DFT results

HSE06+D3 gives monoclinic ordered SbSe1.5S0.5 [Cm] a calculated energy gap of 1.47 eV. r2SCAN gives orthorhombic Ti-Mo compound TiMo5 [Cmmm] (at the lattice parameters of HfMo5) an incompressibility of 200 GPa.